Calculated properties

| compound | symmetry | case | theory | remark | result | measured |
|---|---|---|---|---|---|---|
| Bi4Ba3Te6F6 | R-3m | - | r2SCAN+rVV10 | - | formation energy -2.10 eV/atom | - |
| KBiPt2O6 | C2/m | - | r2SCAN | - | formation energy -0.88 eV/atom | - |
| MgS (magnesium sulfide) | P42/mnm | - | r2SCAN | - | formation energy -1.63 eV/atom | MgS (Fm-3m): formation enthalpy -346 kJ/mol (298.15 K) |
| CsPH2 | Cmcm | - | G0W0@r2SCAN, before the exciton | - | calculated band gap by G0W0, before the exciton 3.82 eV | - |
| Sr3Ni3MoF24 (strontium nickel molybdenum fluoride) | R3m | non-spin-polarized | r2SCAN | - | formation energy -2.64 eV/atom | - |
| RbCeSe4 | P4/nbm | - | r2SCAN | - | shear modulus 19 GPa; Young's modulus 48 GPa | - |
| LiI·6H2O | R-3 | - | r2SCAN+D3 | - | volume 10.0 Å³/atom | - |
| Na2SrBi2O5 (sodium strontium bismuth oxide) | P1 | - | r2SCAN+rVV10 | - | formation energy -1.82 eV/atom | - |
| NdSn4Sb5 (neodymium tin antimonide) | R-3m | - | r2SCAN+rVV10 | - | density 6.89 g/cm³; energy above competing phases 80 meV/atom; states at Fermi level 0.25 per eV per atom | - |
| hexagonal close-packed Ti | - | - | r2SCAN | - | bulk modulus 118 GPa | bulk modulus 110 GPa (polycrystal, 99.0% Ti, annealed bar) |
| GaSeBr | Pnma | gap: HSE06, wavelength: 589, thickness: 500 | r2SCAN+rVV10 with independent particles and HSE06's gap, where absorption reaches 1 per μm | - | photon energy at which absorption reaches 1 per μm 3.26 eV | - |
| K2TiIrO6 (potassium titanium iridium oxide) | Fm-3m | - | r2SCAN+U | - | volume 11.8 Å³/atom | - |
| hexagonal CrSi2 | - | - | PBE | - | calculated least direct gap 0.53 eV | smallest direct gap 0.67 eV (optical absorption) |
| FeHfO3 | Pnma | - | r2SCAN+U | - | density 8.15 g/cm³; energy above competing phases 81 meV/atom | - |
| Rb3(OH)3·2H2O | P1 | - | r2SCAN+rVV10 | - | density 3.14 g/cm³; energy above competing phases 10 meV/atom | - |
| Li2MgSnS4 (lithium magnesium tin sulfide) | I-4 | - | r2SCAN | - | density 2.66 g/cm³; energy above competing phases -10 meV/atom; cohesive energy 3.71 eV/atom | - |
| Mo3Mn3Be2B (molybdenum manganese beryllium boride) | P-62m | - | a learned potential, on a structure that the potential relaxed and DFT didn't | - | volume by a learned potential, on a structure that it relaxed and DFT didn't 10.92 Å³ per atom; formation energy by a learned potential, on a structure that it relaxed and DFT didn't -0.196 eV per atom; energy above rivals by a learned potential, on a structure that it relaxed and DFT didn't 36 meV per atom | - |
| Ta5Ge3C | P63/mcm | - | PBEsol | - | density 14.06 g/cm³; states at Fermi level 0.31 per eV per atom | - |
| Mn2OICl | I4mm | - | r2SCAN | - | largest altermagnetic splitting 1.40 eV; mean altermagnetic splitting 0.543 eV; lead of the best altermagnetic order over the best other 0.0 meV per magnetic atom | - |
| LiNi3O4 (lithium nickel oxide) | I4122 | - | HSE06 | - | magnetic moment 0.12 μB/atom | - |
| Y8Ge3I8 | R-3m | - | r2SCAN+rVV10 | the magnetic order is undecided | largest atomic moment 0.05 μB; magnetisation 0.02 T; size of the spin polarisation at Fermi level 34 %; lead of parallel spins over the best other order 1 meV per magnetic atom | - |
| Y4Co5 | C2/m | - | PBE | - | magnetic moment 0.00 μB/atom | - |
| Sc4Ni7Si6 (scandium nickel silicide) | Im-3m | - | r2SCAN | - | bulk modulus 145 GPa | - |
| Cd2MnI6 | P-31m | - | r2SCAN+rVV10 | - | largest atomic moment 4.56 μB; magnetisation 0.00 T; lead of parallel spins over the best other order -2 meV per magnetic atom | - |
| SbI3 | R-3 | - | PBE | - | magnetic moment 0.00 μB/atom | - |
| RbAg2NbSe4 (rubidium silver niobium selenide) | C2/m | - | r2SCAN | - | formation energy -0.77 eV/atom | - |
| YBa2HO3 | P4/nmm | - | r2SCAN | - | density 5.17 g/cm³; energy above competing phases -11 meV/atom; cohesive energy 5.45 eV/atom | - |
| Mn2Sc7S10 (manganese scandium sulfide) | C2/m | - | r2SCAN+rVV10 | - | density 3.57 g/cm³; energy above competing phases 39 meV/atom; cohesive energy 5.50 eV/atom; states at Fermi level 0.39 per eV per atom | - |
| BaEu2Au2Sb2 (barium europium gold antimonide) | Immm | - | PBE | - | density 8.37 g/cm³; energy above competing phases 33 meV/atom; cohesive energy 3.40 eV/atom; states at Fermi level 0.70 per eV per atom | - |
| Li4SiTe4 | I-42m | - | r2SCAN | - | formation energy -0.77 eV/atom | - |
| CsAgCl2 | Cccm | - | DD-r2SCANH with spin-orbit coupling | - | calculated band gap 6.08 eV | CsAgCl2 (Cmcm): optical gap 4.38 eV (powder, indirect, microcrystals grown with NaCl additive (Na/Ag = 0.5), Tauc plot) |
| Gd3(OH)3S3·H2O | Cm | - | r2SCAN+rVV10 | - | density 5.10 g/cm³; energy above competing phases 28 meV/atom; cohesive energy 5.01 eV/atom | - |